According to HSE, V_O near the a-HfO2/a-InGa3Zn2O8 interface (site with 2 Ga and 1 In neighbors in amorphous InGa3Zn2O8, 2.5 Å away from interface 1) (remark: one site in one model; one charge is only metastable; the glass itself may hold the carrier; includes a wider rearrangement of the stack; not converged with the cell's size; a lower structure may be missing; this method missed its lab check; includes rebonding) has a vertical defect level above the valence band edge of amorphous InGa3Zn2O8, charge state +1 to +2 of 2.06 eV, an E_relax after vertical transition (+1 → +2) of 1.17 eV and a ΔQ between the relaxed geometries of charge states +2 and +1 of 6.1 amu^½ Å.
At the HSE level, interstitial H atom in the vicinity of the a-Al2O3/a-InGa3Zn2O8 interface (0.6 Å inside a-Al2O3 from interface 1, O coordination number 1 (q = +1) and 2 (q = -1)) (remark: one site in one model; a metastable level; the H stays a proton, with its electrons on the stack's own atoms; this method missed its lab check; includes rebonding) shows a vertical defect level above the valence band edge of amorphous InGa3Zn2O8, charge state 0 to -1 of 3.14 eV, an E_relax after vertical transition (0 → -1) of 1.13 eV, a vertical defect level above the valence band edge of amorphous InGa3Zn2O8, charge state -1 to 0 of 0.85 eV, an E_relax after vertical transition (-1 → 0) of 1.15 eV and a ΔQ between the relaxed geometries of charge states 0 and -1 of 5.8 amu^½ Å.